compound  space group  case  method  remark  result
monoclinic Au3Cu5Sn8  Pm  +3% strain along the [001] axis, no transverse cell relaxation  WC  -  electronic density of states near the Fermi level (within about 0.4 eV) 0.334 states/eV per atom
monoclinic ordered TaMoS2.5Se1.5  Pm  +3% shear deformation between [100] and [010]  DFT (LDA)  doubtful  electronic density of states near the Fermi level (within about 0.4 eV) 0.466 states/eV per atom
tetragonal ZnCdPbO3  P4mm  -  DFT (LDA)  -  electronic density of states near the Fermi level (within about 0.4 eV) 0.067 states/eV per atom
hexagonal Ag3As (silver arsenide)  P63cm  biaxial ε∥ = +1.5%, (0001) plane  DFT-PBEsol  -  electronic density of states near the Fermi level (within about 0.4 eV) 0.235 states/eV per atom; total energy per atom referenced to zero strain 3.088 meV/atom; average in-plane stress (σxx + σyy)/2 (tensile > 0) 1.867 GPa
rhombohedral ZrTi4Nb3N8  R3m  at p = 20 GPa  DFT-PBEsol  -  electronic density of states near the Fermi level (within about 0.4 eV) 0.374 states/eV per atom
hexagonal WCoGe  P-62m  ↑↓↑↓ spin stacking of (0001) planes  DFT-r2SCAN  -  electronic density of states near the Fermi level (within about 0.4 eV) 0.939 states/eV per atom; maximum atom-resolved spin moment 1.205 Bohr magnetons
filled skutterudite LaFe4P12  -  -0.8% [111] uniaxial strain  DFT-PBE  -  electronic density of states near the Fermi level (within about 0.4 eV) 0.307 states/eV per atom; total energy per atom referenced to zero strain 0.810 meV/atom; uniaxial stress σ (positive in tension) -2.243 GPa
Fe7Pt8Ni  Cmmm  -  DFT-PBE  -  electronic density of states near the Fermi level (within about 0.4 eV) 0.814 states/eV per atom; spin polarization near the Fermi level -37.14 %; maximum atom-resolved spin moment 2.984 Bohr magnetons
tetragonal Ca3LaGe8  P-4m2  biaxial ε∥ = +1%, (100) plane  PW91  -  electronic density of states near the Fermi level (within about 0.4 eV) 0.320 states/eV per atom
hexagonal ordered Hf0.5Zr0.5WSi  P-62m  -  DFT-PBE  doubtful  electronic density of states near the Fermi level (within about 0.4 eV) 0.815 states/eV per atom
monoclinic Pt2Bi3Sb  P21  -  DFT-PBE  -  electronic density of states near the Fermi level (within about 0.4 eV) 0.324 states/eV per atom
TaNbC2  Fd-3m  -  DFT-PBEsol  -  electronic density of states near the Fermi level (within about 0.4 eV) 0.330 states/eV per atom; relative energy vs. R-3m ordering -0.043 meV/atom